DFT results

HLE17 predicts that BaInP (P3m1) (on the lattice of SrInP) has a calculated E<sub>gap</sub> of 0.65 eV. r2SCAN gives ordered Sc<sub>0.5</sub>Al<sub>0.5</sub>N (C2/m) a heat of formation of -1.74 eV per atom. rVV10 predicts that N3SO2F (Cc) (at 1.5 GPa) (remark: without LO-TO splitting) has a maximum zone-center phonon frequency (no LO-TO splitting) of 2175 cm-1. r2SCAN+SOC gives V<sub>2</sub>Pt (Fmmm) a V/N of 13.9 Å³ per atom. LDA gives Mn<sub>2</sub>Ge (P6<sub>3</sub>/mmc) ([0001], [11-20] shear strain component = +1.5%) a magnetization M of 1.57 Bohr magnetons per atom. PET-OMat-S (machine-learned potential) predicts that Hf<sub>2</sub>Co<sub>3</sub>Al (R-3m) has a G<sub>H</sub> of 80.09 GPa, a modulus of elasticity (Hill average) of 207.1 GPa, an elastic stiffness c11 of 299.8 GPa, an elastic stiffness c12 of 69.93 GPa, an elastic stiffness c13 of 112.8 GPa and an elastic stiffness c33 of 314.0 GPa. PET-OMat-S (machine-learned potential) predicts that ordered Si<sub>0.5</sub>Sn<sub>0.5</sub> (Imm2) has a V/N of 29.4 Å³ per atom. r2SCAN predicts that SrCa<sub>2</sub>F<sub>6</sub> (P-31m) has a lowest ω<sub>opt</sub>(Γ) (< 0 if imaginary) of 63.79 cm-1, an ε<sub>∞</sub> (isotropic average) of 2.021, a mean long-wavelength refractive index of 1.421 and an optical birefringence (extraordinary minus ordinary) of -0.035.